{"compound": "tetragonal MnTi2O4", "space_group": "I41/a", "method": "r²SCAN+U+rVV10", "modulus of rigidity (G) [GPa]": 48, "modulus of elasticity [GPa]": 131}